crystal & system & method & remark & result \\
\hline
ZrCl₄ on beta-Si₃N₄ (0001) having 6.0 OH/nm² plus 6.0 NH/nm² & associative (non-dissociative) adsorption at 0.67 nm⁻² & HSE06-D3//r2SCAN+rVV10 & not checked against measurements; the surface is metastable, as it has a lower form; a bond of the surface opens & adsorption energy (negative if bound) -1.57 eV \\
amorphous InGaZnO4 (cooled at 270 K/ps) & O atom (bonded to 1 In and 2 Ga; 2.93 Å from the defect) at interstitial H (charge -1; as H on metal; nearest metals Ga at 1.6 Å, Ga at 2.2 Å, In at 2.2 Å, Ga at 2.8 Å and Zn at 3.0 Å) & HSE06 on r2SCAN geometries & such values missed their lab check; a learned potential made the glass; usually not the lowest form at this charge & quadrupole coupling C_Q of ¹⁷O 5.42 MHz \\
(0001) face of ruthenium with 25% of its hcp hollows filled by oxygen in a 2×2 superstructure & surface Ru atom (bonded to H and 9 Ru; 1.2 Å below the adsorbate-free surface's top heavy atom; one of 3 alike) beside intact adsorbed AlEt3, adsorbate coverage of 0.99 per nm² & r2SCAN+rVV10 & - & bond length Ru-H 1.97 Å; shortest bond length Ru-Ru 2.57 Å; longest bond length Ru-Ru 2.71 Å \\
non-crystalline SiO₂ with 4.1 surface OH groups per square nanometer & reaction [C2H3O2]* + Hf(MeCp)2Me2 → Me* + [C2H3O2]Hf(MeCp)2Me (Hf(MeCp)2Me2 = dimethylbis(methylcyclopentadienyl)hafnium) at a full inhibitor layer of acetic acid (bound by AcOH + OH* → C2H3O2* + H2O; 3.4 per nm²), less one molecule per cell,, 1.45 nm² supercell & r2SCAN+rVV10 & not checked against measurements; from a constrained structure, not a true saddle; one patch of a glass that a learned potential made; the slab has a lower form & transition-state energy (relative to the separated reactants) 0.56 eV; activation barrier (from the adsorbed state) 1.35 eV \\
amorphous HfO2 with 6.7 OH per nm² & reaction O-[C3H9Si]* + Hf(MeCp)2Me(OMe) → O-Hf(MeCp)2(OMe)* + [C3H9Si]Me (Hf(MeCp)2Me(OMe) = methoxo(methyl)bis(methylcyclopentadienyl)hafnium) at a full inhibitor layer of (dimethylamino)trimethylsilane (bound by SiMe3(NMe2) + H* → SiC3H9* + C2H7N; 2.5 per nm²), 1.19 nm² cell, gas at 10 Pa & transition-state theory on optB88-vdW//r2SCAN+rVV10 & not checked against measurements; a higher saddle may lie on the way; a spectator ligand has slipped on or left its metal; an unconfirmed saddle; one patch of a glass that a learned potential made; with estimated vibrations & log10 of the net rate per site in s⁻¹, ignoring competing reactions (150 °C) -34.4; log10 of the net rate per site in s⁻¹, ignoring competing reactions (250 °C) -28.6; log10 of the net rate per site in s⁻¹, ignoring competing reactions (350 °C) -24.6 \\
bare Mo(110) surface & TaCl5 adsorbed, 1.12 nm² supercell & transition-state theory on rev-vdW-DF2//r2SCAN+rVV10 & this method missed its lab check on desorption & Arrhenius activation energy of molecular desorption (250 °C) 4.21 eV; log10 of the rate constant of molecular desorption in s⁻¹ (150 °C) -32.7; log10 of the rate constant of molecular desorption in s⁻¹ (250 °C) -23.1; log10 of the rate constant of molecular desorption in s⁻¹ (350 °C) -16.7; log10 of the rate constant of molecular desorption in s⁻¹ (450 °C) -12.0 \\
Pt(MeCp)Me3 adsorbed on bare Si0.5Ge0.5(100), with buckled dimers (p(2×2)) & coverage 0.82 per nm², reacted: split into PtC8H13 (on Ge and Si) and CH3 (on Si), 4 Pt-C bonds opened & r2SCAN+rVV10 & this method missed its lab check; one random arrangement of the alloy; other products may be lower & reactive adsorption energy from the gas (negative if exothermic) -2.90 eV \\
the aqueous equilibrium [VO(OH)3] + H2O2 ⇌ [VO(O2)(OH)(H2O)2] & ligand, in any protonation state: peroxide & PBE0-D3(BJ)/SMD//B3LYP-D4 with 12 explicit outer waters & not checked against measurements, and ωB97M-V/SMD's mean absolute error on binding constants is 1.8 log units & log10 of the equilibrium constant at 25 °C 2.5 \\